According to r²SCAN, V4C7S8 (P-3, #147) (wavelength: 555, thickness: 200) has a spectral reflectance at 555 nm of 38 %, a plasmonic quality factor −ε1/ε2 at 555 nm of 0.00, a CIE L* of 68, an a* (redness/greenness) of -1, a b* of 13 and a chroma C* of 13.